Calculated properties

crystal & case & method & remark & 0 K emission peak width (FWHM) for capture of a CBM electron by the +2 charge state [eV] \\
\hline
baddeleyite-type hafnium oxide & Os_{Hf} center, spin-polarized, total moment 2 μB at charge state +2 and 3 μB at charge state +1 & DD-r2SCAN & a lower electronic state was found; such values missed their lab check & 0.58 \\